Computed values

## Hf6Co16Ga7 in Fm-3m, elements: metals
r2SCAN results
formation energy of the most stable exchange antisite pair: 0.64 eV

## BaLaZn3 in Cmcm
r2SCAN+rVV10 results
compression modulus: 22 GPa

## Ta3Au(13-41) surface in R-3m
r2SCAN results
γ_surf: 2.42 J/m^2

## LiSr4GdAg6(AsO4)6 in P-1
r2SCAN results
remark: the magnetic order is undecided
magnetic moment per atom: 0.17 μ_B/atom

## K2Lu2HfO6 in C2/m
r2SCAN results
computed band gap Eg: 4.59 eV

## Ca3MoO6 in R-3
HSE06 results
computed Eg (direct): 4.02 eV
computed band gap in the presence of spin-orbit coupling: 4.01 eV

## Ta11TcGe24 in C222
PBEsol results
compression modulus: 167 GPa

## YbNi2As2(112) surface in P4/nmm, treated as non-magnetic
r2SCAN results
γ_surf: 0.95 J/m^2

## NbNi4IrCuTe2(100) surface in C2/m, treated as non-magnetic
r2SCAN results
work function: 4.28 eV

## PdHg2 in Cmmm
r2SCAN+rVV10 results
computed band gap Eg: 0.00 eV

## LiIO3(001) surface in Pnma
r2SCAN results
ionisation energy: 7.82 eV

## Ca2SiS4 in Pnma
r2SCAN results
mass density: 2.27 g/cc
decomposition energy (negative if stable): -40 meV per atom
cohesive energy per atom: 4.72 eV per atom

## Y2SbO2(101) surface in I4/mmm
r2SCAN results
γ_surf: 0.78 J/m^2

## Ba2As in R-3m
vdW-DF-cx results
modulus of elasticity in shear: 5.5 GPa
Young's modulus: 14.3 GPa

## MoBe2 in I4/mmm
r2SCAN results
enthalpy of formation: 0.04 eV per atom

## Ti2VC3 in Immm
r2SCAN results
enthalpy of formation: -0.83 eV per atom

## Y2O2Se in P-3m1
r2SCAN+rVV10 results
enthalpy of formation: -3.47 eV per atom

## Ag2CuPO4 in P1
derived from HSE06, and from the study of self-trapping (r2SCAN, with the carrier's self-interaction removed), with any spin-orbit correction results
computed band gap (including any spin-orbit correction) minus the self-trapped hole level depth: 0.42 eV

## Cu(HSO4)2 in P21/c
r2SCAN+U+rVV10 results
enthalpy of formation: -1.29 eV per atom

## FeSi22O44(PO4) in P1
r2SCAN results
modulus of elasticity in shear: 41 GPa
Young's modulus: 90 GPa

## Y2MgCu2(210) surface in P4/mbm
r2SCAN results
γ_surf: 1.23 J/m^2

## BaLa2W6Si6C3 in P4/mmm
a learned potential, on slabs that it relaxed and DFT didn't results
⟨γ⟩_Wulff (MLIP-relaxed slabs, not DFT-relaxed): 1.73 J/m^2
relative area of the predominant {hkl} family on the equilibrium crystal shape (ECS), from MLIP-optimized slabs without DFT reoptimization: 35 %
flatness of the Wulff construction from slabs optimized with a machine-learned interatomic potential and not with DFT: 1.56
Wulff shape elongation (MLIP-relaxed slabs, no DFT relaxation): 1
equilibrium morphology sphericity (slabs optimised by ML potential, not by DFT): 0.91

## Zr4Nb4Si8Sb4Se3S in P4mm
PBEsol results
mass density: 6.69 g/cc
decomposition energy (negative if stable): 15 meV per atom
Fermi-level density of states: 0.18 per eV per atom

## Pd3Bi2S2 in I213
r2SCAN results
mass density: 9.02 g/cc
decomposition energy (negative if stable): -2 meV per atom
cohesive energy per atom: 3.64 eV per atom
Fermi-level density of states: 0.22 per eV per atom